{"formula": "interstitially incorporated O₂ molecule in amorphous indium-zinc oxide (In:Zn molar ratio of 1:5)", "case": "void-adjacent site where it sits as triplet O₂ in charge state 0, one O not bonded to any metal, the other bonded to Zn at 2.27 Å", "xc": "r2SCAN meta-GGA", "remark": "a learned potential made the glass; not checked against measurements, and a related check on crystals missed; one site in one model", "effective U parameter (correlation energy) [eV]": -0.05}
{"formula": "single Ru atom adsorbed on a suspended 2H-WSe₂ monolayer", "xc": "HSE06 hybrid DFT", "remark": "the same atoms are lower as another defect; not checked against measurements", "binding energy of the free neutral atom to the sheet (positive if bound) [eV]": 1.38}
{"formula": "gas-phase ion-pair formation e⁻ + 1,4-C6H4F2 → C6H4F⁺ (SMILES Fc1cc[c]cc1) + F⁻ + e⁻", "case": "parent molecule: 1,4-difluorobenzene", "xc": "ωB97M-V//ωB97X-D3(BJ)", "remark": "not checked against measurements", "reaction threshold energy from thermochemistry at 0 K [eV]": 10.59}
{"formula": "a-InGaZnO₄ at a low density of 5.24 g/cm³", "case": "O atom (bonded to 2 In and 1 Ga; 3.78 Å from the defect) at interstitial H (charge -1; as H on metal; nearest metals Ga at 1.6 Å, In at 2.7 Å, Ga at 2.7 Å, Ga at 2.9 Å and Zn at 2.9 Å)", "xc": "r2SCAN meta-GGA", "remark": "such values missed their lab check; a learned potential made the glass; usually not the lowest form at this charge", "NQCC C_Q for ¹⁷O [MHz]": 3.28, "η (EFG)": 0.32}
{"formula": "α-quartz SiO2", "sg": "P3221", "case": "Re on Si's site", "xc": "r2SCAN meta-GGA", "remark": "this charge state isn't settled", "shortest Re–O separation, defect charge -3 [angstrom]": 1.95, "off-centre displacement of the Re atom at charge -3 [angstrom]": 0.76}
{"formula": "the aqueous cleavage of the Si-N bond of Si(NHSiH3)3-NH2 (a cluster model of silicon nitride) by HF2⁻", "case": "3 further explicit waters, etchant at 1 mol/L, associative path", "xc": "PBE0-D3(BJ)/SMD//B3LYP-D4", "remark": "this method missed its lab check", "ΔG of the reactant complex vs. separated reactants (25 °C) [kJ/mol]": 12.2, "Gibbs free energy of the first transition state (Si-F bond formation) relative to the separated reactants at 25 °C [kJ/mol]": 42.8, "ΔG of the adduct intermediate with respect to the separate reactants at 25 °C [kJ/mol]": -23.4, "Gibbs energy of the Si–N cleavage transition state (TS2) at 25 °C measured from the reactants at infinite separation [kJ/mol]": 6.2, "free energy of the product complex with respect to the isolated reactants at 25 °C [kJ/mol]": -39.3}
{"formula": "bare Cu(111)", "case": "Si atom (bonded to H and 3 N) of intact adsorbed SiH(NMe2)3, coverage 1.14 per nm²", "xc": "PBEsol ΔSCF on r2SCAN+rVV10 geometries", "remark": "not checked against measurements", "core-level Si 2p3/2 binding-energy shift (relative to Si bonded to H and 3 N in gaseous SiH(NMe2)3, after adding the adsorbate-free surface's work function) [eV]": -0.13}
{"formula": "ligand redistribution Al(CH₃)₂Cl(g) + Zn(C₂H₅)₂(g) → Al(C₂H₅)(CH₃)Cl(g) + Zn(C₂H₅)(CH₃)(g)", "xc": "collision-limit rate theory on PBE0-D3(BJ)//ωB97X-D3(BJ)", "remark": "not checked against measurements; no saddle was found, and the real rate may be far lower", "log10 of the upper-bound bimolecular rate constant in cm³/(molecule·s) at 100 °C (high-pressure limit)": -9.6, "log10 of the upper-bound bimolecular rate constant in cm³/(molecule·s) at 200 °C (high-pressure limit)": -9.6, "log10 of the upper-bound bimolecular rate constant in cm³/(molecule·s) at 300 °C (high-pressure limit)": -9.6, "log10 of the upper-bound bimolecular rate constant in cm³/(molecule·s) at 400 °C (high-pressure limit)": -9.5}